{"compound": "rhombohedral KCuAgBiCl₆", "space_group": "R3", "method": "MS2", "remark": "doubtful: it includes the strain energy of another functional's geometry", "alloy formation enthalpy from the R3̄ parent compounds KCu₂BiCl₆ and KAg₂BiCl₆ [meV per atom]": 0.698}